First-principles data

Formula; Symmetry; System; Method; Result
LaAl2Ge2; P-3m1, trigonal; -; PBE+D3(BJ); density of states N(E) averaged over approximately EF ± 0.2 eV 0.350 states/eV per atom
zirconium mononitride; P6_3/mmc, hexagonal; uniaxial strain ε = -0.5% along [0001]; PBEsol; minimum optical phonon frequency ω_min at the Γ point (imaginary modes negative) 127.3 cm-1